Computed values

Formula	Symmetry	Case	Functional	Result
Br2Li3N3	C2/m	compare: mixture	RPBE	bandgap computed using the RPBE functional 4.32 eV
Hg4[B3O5(OH)]2·H2O	P1	-	DFT (r2SCAN)	V/N 13.6 Å³/atom
Br4OU	I4/m	temperature: 600, doping: 20	a constant relaxation time in r2SCAN with spin-orbit coupling	Seebeck coefficient at 600 K and an electron concentration of 10²⁰ cm⁻³ in the constant relaxation time approximation -394 uV/K; Seebeck coefficient at 600 K and a hole concentration of 10²⁰ cm⁻³ in the constant relaxation time approximation 383 uV/K
Cl4I2Rb2Te	C2/m	-	r2SCAN, of the electrons alone, at long wavelengths	linear birefringence 0.390; n 1.979
Li4PbTl3	Im-3m	-	DFT (r2SCAN)	V/N 20.9 Å³/atom
ClF3Sn2	P213	-	hybrid DFT (HSE06)	calculated minimum direct band gap 4.56 eV
GeMg6N2Se	P4/mmm	-	a calculation of effective masses (r2SCAN on HSE06's structure, without spin-orbit coupling)	hole effective mass in the lightest direction 0.08 mₑ; maximum eigenvalue of the hole effective-mass tensor 0.93 mₑ; vertical energy spacing from the valence band edge to the next band below 0.64 eV; minimum energy separation to the next conduction band for states near the CBM 0.47 eV; minimum VB1–VB2 splitting over states near the VBM 0.56 eV; larger of mean me* and mean mh* at the r²SCAN level 0.20 mₑ
ZrRu3B	Pm-3m	-	DFT (r2SCAN)	absorption length at 30.4 nm (TDDFT) 15.8 nm; absorption length at 58.4 nm (TDDFT) 6.2 nm; TD-DFT reflectivity R at λ = 30.4 nm 1.74 %; TD-DFT reflectivity R at λ = 58.4 nm 26.5 %
rhombohedral lanthanum oxyfluoride	-	-	hybrid DFT (HSE06)	calculated band gap 6.02 eV
Zr2S	Pnnm	-	r2SCAN+rVV10	V/N 18.5 Å³/atom
CaSc2S4	Pnma	-	DFT (r2SCAN)	net spin moment 0.00 μB per atom
H2PZr2	P-3m1	-	PBEsol with the coupling to phonons	electronic specific heat coefficient γ 5.34 mJ/(mol K²)